First-principles data

According to r2SCAN+rVV10, C$_{7}$H$_{15}$ClN$_{2}$O$_{4}$ (P1, #1) has an energy offset between the first and second valence bands of 0.18 eV.